Computed values

reaction Co(tmeda)Cl2* → CoCl2* + tmeda* on Si-terminated CoSi2(111) precovered with 6.1 I per nm², 1.49 nm² cell, tmeda: tetramethylethylenediamine by RPBE//rev-vdW-DF2 (remark: the layer rearranges into a higher form than its reference, and a lower one may exist; the search may have missed a lower arrangement of the layer; getting through the layer probably has a higher barrier) → transition-state energy relative to the gas-phase reactant 2.57 eV
reaction RuCp2* → Ru(cyclo[CCHCHCHCH])(Cp)* + H* on Ru(10-15) precovered with 1.8 (Cp) per nm², supercell area of 1.69 nm² by RPBE//rev-vdW-DF2 → transition-state energy relative to the gas-phase reactant 1.04 eV
dissociation of adsorbed CH$_3$OH into adsorbed CH$_3$O and H on CO-precovered Rh(211) (9.4 CO per nm²), supercell area of 1.07 nm² by optB88-vdW//rev-vdW-DF2 (remark: the same calculation in rev-vdW-DF2 missed its lab check on clean surfaces' barriers; the layer rearranges into a higher form than its reference, and a lower one may exist; any barrier to entering the layer is left out) → transition-state energy relative to the gas-phase reactant 0.20 eV
the reaction Si2H6* → SiH3SiH2* + H* on Mo(110) precovered with 2.3 acac per nm², 1.75 nm² cell, acac: acetylacetonate by rev-vdW-DF2 (remark: this method missed its lab check on clean surfaces' barriers; the layer has a lower arrangement that the search missed; further bonds break past the saddle) → transition-state energy relative to the gas-phase reactant -1.62 eV
RuF5* → RuF4* + F* over RuSi(110) in the CsCl structure type, Ru/Si-terminated, carrying 7.2 CH3/nm², slab cell with a surface area of 0.97 nm² by rev-vdW-DF2 (remark: this method missed its lab check on clean surfaces' barriers; the saddle has no imaginary mode on a rigid slab; the surface itself rearranges; the layer rearranges into a higher form than its reference, and a lower one may exist; the saddle is mainly another motion than the bond's breaking) → transition-state energy relative to the gas-phase reactant -2.23 eV, E$_{TS}$(covered) − E$_{TS}$(clean), both relative to the gas phase 1.37 eV
H loss from adsorbed AlH(CH$_3$)$_2$ to give Al(CH$_3$)$_2$* and H* on the Al/Ir termination of IrAl(110) after preadsorption of 7.8 Cl atoms nm⁻², supercell area of 1.02 nm² by optB88-vdW//rev-vdW-DF2 (remark: the same calculation in rev-vdW-DF2 missed its lab check on clean surfaces' barriers; the saddle has no imaginary mode on a rigid slab; the layer rearranges into a higher form than its reference, and a lower one may exist; any barrier to entering the layer is left out; the saddle is mainly another motion than the bond's breaking) → transition-state energy relative to the gas-phase reactant -1.62 eV
reaction Al(C2H5)2(hfac)* → Al(C2H5)2* + hfac* on Al/Cu-terminated θ-CuAl2(101), hfac: hexafluoroacetylacetonate by RPBE//rev-vdW-DF2 (remark: the path may rise further; only an estimate, as no saddle converged) → transition-state energy relative to the gas-phase reactant 1.39 eV
elementary step AlI$_3$* → AlI$_2$* + I* on the Al termination of Al$_3$Ta(110) at 17.9 nm⁻² Ta precoverage, supercell area of 1.4 nm² by optB88-vdW//rev-vdW-DF2 (remark: the same calculation in rev-vdW-DF2 missed its lab check on clean surfaces' barriers; further bonds break past the saddle) → transition-state energy relative to the gas-phase reactant -4.23 eV, E$_{TS}$(covered) − E$_{TS}$(clean), both relative to the gas phase -1.91 eV
reaction IrCp(CO)2* → Ir(CO)2* + (Cp)* on Ir(100) by RPBE//rev-vdW-DF2 (remark: it probably has a faster way to split) → transition-state energy relative to the gas-phase reactant -1.89 eV
SiHCl$_3$* dissociation to SiHCl$_2$* + Cl* on the (112) face of Si-terminated tetragonal MoSi$_2$ carrying 8.1 CO per nm², supercell area of 1.24 nm² by RPBE//rev-vdW-DF2 (remark: the layer has a lower arrangement that the search missed; the barrier may be too high, as the path starts above the reactants' lowest state; the surface itself rearranges; counts from the reactant's rearranged layer; the top may be too high, as its layer is in a higher form than the reactant's; may include a further rebuilding of the surface; a lower path, on which other bonds change too, may exist) → transition-state energy relative to the gas-phase reactant 1.48 eV
TiF$_4$* → TiF$_3$* + F* on Si-terminated C54-TiSi$_2$(111) with 17.6 H/nm² preadsorbed, supercell area of 1.36 nm² by RPBE//rev-vdW-DF2 (remark: the layer has a lower arrangement that the search missed; the surface itself rearranges; the layer rearranges into a higher form than its reference, and a lower one may exist; the search may have missed a lower arrangement of the layer; may include a further rebuilding of the surface) → transition-state energy relative to the gas-phase reactant 1.37 eV, E$_{TS}$(covered) − E$_{TS}$(clean), both relative to the gas phase 0.70 eV
cleavage of SiCl$_4$* into SiCl$_3$* and Cl* on CoSi(100) with Co/Si termination and 1.9 preadsorbed EtCp per nm², supercell area of 1.56 nm² by rev-vdW-DF2 (remark: this method missed its lab check on clean surfaces' barriers; any barrier to entering the layer is left out; DFT didn't follow the whole path) → transition-state energy relative to the gas-phase reactant -0.12 eV